{"formula": "reduced-density amorphous InGaZnO4 (ρ = 5.24 g cm⁻³)", "case": "In atom (bonded to 5 O; 3.43 Å from the defect) at an O vacancy (charge +2; the missing O was bonded to 2 In and 1 Ga; nearest metals In at 2.4 Å, Ga at 2.5 Å, In at 2.6 Å, Ga at 3.2 Å and In at 3.4 Å)", "xc": "LAK on r2SCAN geometries", "remark": "such values missed their lab check, which had only other elements; a learned potential made the glass", "C_Q(¹¹⁵In) [MHz]": 184}